| Crystal | Case | Method | Remark | Shortest distance from the molecule's N to the surface's H [Å] | Shortest distance from the molecule's H to the surface's O [Å] | Net Bader charge of the adsorbed molecule [e] |
|---|---|---|---|---|---|---|
| methylated a-SiO2 (SiOCH model) with 2.8 Si-CH3 and 1.4 OH per nm² | FC6H4NH2 adsorbed, 1.45 nm² cell | r²SCAN+rVV10 | one patch of a glass that a learned potential made; the slab may have a lower form | 1.89 | 2.25 | 0.05 |